Calculated properties

a shorted capacitor of wurtzite AlN (0001) between MoO2-ended SrMoO3(001) electrodes, 8 cation planes thick, cubic perovskite SrMoO3 strained to fit the film, single domain, planes counted from the interface that the polarization points away from
functional: r2SCAN+rVV10
remark: not checked against measurements; an electrode reconstructed; an interface reacted
cation–anion polar displacement along the film normal in cation plane 1: 0.78 angstrom
cation–anion polar displacement along the film normal in cation plane 2: 0.56 angstrom
cation–anion polar displacement along the film normal in cation plane 3: 0.56 angstrom
cation–anion polar displacement along the film normal in cation plane 4: 0.57 angstrom
cation–anion polar displacement along the film normal in cation plane 5: 0.57 angstrom
cation–anion polar displacement along the film normal in cation plane 6: 0.57 angstrom

α-quartz SiO2 (space group P3221), P on Si's site, net spin 1 μB at charge 0 and 0 μB at charge -1, in a metastable form at charge -1
functional: r²SCAN
remark: one charge is never the lowest (negative U); this method missed its lab check
(0/1-) acceptor level above the valence band: 4.80 eV
(0/1-) acceptor level below the conduction band: 1.81 eV

model 2 of the a-SiO2/a-InGaZnO4 interface with a nearby oxygen vacancy, distance from interface 1 into the amorphous InGaZnO4: 6.6 Å
functional: TASK
remark: one site in one model; a metastable level in HSE06; the glass itself may hold the carrier; a nearby site is lower; a lower state of another sort isn't counted; a lower structure may be missing; the same calculation in HSE06 missed its lab check
(+2/+1) charge transition level above the VBM of amorphous InGaZnO4: 1.84 eV

monoclinic HfO2 (space group P2_1/c), tungsten on the hafnium site, M_tot = 2 μ_B at q = 0, M_tot = 3 μ_B at q = -1
functional: HSE
remark: from an extrapolated curve; such values missed their lab check
relaxation energy in charge state -1, from the equilibrium geometry of charge state 0: 1.38 eV
Huang–Rhys S of the final charge state -1 after a vertical transition at the geometry of charge state 0: 47

interfacial Cl in the Ir(111)/Si3N4(0001) coincidence interface (beta polymorph of Si3N4), 1 solute per 1.60 nm², 25:3 surface unit cell match, twist angle 30°, Si3N4 strain 3.2% and 3.2%
functional: GGA-PBEsol
remark: the same calculation in r2SCAN missed its lab check; an idealized interface, with no sites tried inside the Si3N4; includes a transfer of charge that parted faces wouldn't have
Rice-Wang change in cleavage work per impurity atom (negative when embrittling), impurity left on the Si3N4 side of the cleaved interface: -1.90 eV

reaction Ti(Cp)* → Ti(cyclo[CCHCHCHCH])* + H* on Al-terminated Al3Ti(110)
functional: optB88-vdW//rev-vdW-DF2
remark: this method puts whole depositions too far uphill
energy change of the surface reaction, each species adsorbed on its own: 0.63 eV

helium–hafnium neutral-atom pair in isolation, lowest electronic state found, relative to the separated-atom limit
functional: scalar-relativistic r2SCAN
remark: not checked against measurements
interaction potential at an internuclear distance of 0.1 Å: 8958.7 eV
interaction potential at an internuclear distance of 0.125 Å: 6136.8 eV
interaction potential at an internuclear distance of 0.15 Å: 4401.4 eV
interaction potential at an internuclear distance of 0.2 Å: 2448.6 eV
interaction potential at an internuclear distance of 0.25 Å: 1479.8 eV
interaction potential at an internuclear distance of 0.3 Å: 960.2 eV

cubic BAs, titanium on the boron site, charge 0, spin moment 1 μ_B, Ti off-site after relaxation, vacancy–interstitial-like geometry, n_def = 1×10^20 cm^-3
functional: HSE06 (partly with r2SCAN force constants) + T-matrix and Boltzmann transport
remark: the same calculation in r2SCAN missed its lab check; leaves out scattering by the defect's spin or reorientation; rough, as its electronic state depends on the k-points
loss of lattice thermal conductivity (LTC) at 300 K: 95 %
extra thermal resistivity at T = 300 K: 11 m K/kW

Si(111) with one H on each top Si atom, etch step (*Si)SiF3 → *SiF + SiF2(g) (SiF2 leaving; once the site has reacted with 2 HF), 1.15 nm^2 surface supercell
functional: HSE06-D3(BJ)//r2SCAN+rVV10 with a ωB97M-V cluster correction
remark: r2SCAN+rVV10 missed its lab check on desorption
E_rxn to the isolated products: 1.85 eV
desorption energy of the product molecule: 0.44 eV

GaN with 25% cation-site Yb doping in the layered-hexagonal (h-BN-type) phase, layers held planar, no applied stress, one SQS realization with cell contents Ga36Yb12N48
functional: r2SCAN+rVV10
remark: not checked against measurements
energy referenced to the wurtzite polymorph: 299.7 meV per formula unit

gas-phase dissociation 1,3-C4F6⁺ → CF2CFCCF2⁺ + F, parent molecule: hexafluoro-1,3-butadiene
functional: ωB97M-V//ωB97X-D3(BJ)
remark: not checked against measurements
dissociation energy (T = 0 K): 3.97 eV

gaseous BH(NEtMe), name: (ethylmethylamido)hydridoboron
functional: ωB97M-V without VV10//ωB97X-D3(BJ)
remark: not checked against measurements
mean static electronic polarizability ⟨α⟩: 10.0 Å^3